First-principles data

When Th solute atom at the Σ3 (111) symmetric tilt grain boundary about [1-10] in fcc Ir (substituting for Ir on the boundary plane, one solute atom per 0.77 nm²) is calculated with DFT-r2SCAN (remark: this method missed its lab check), the impurity segregation energy with respect to the substitutional position in bulk Ir (negative = attractive) is 0.02 eV.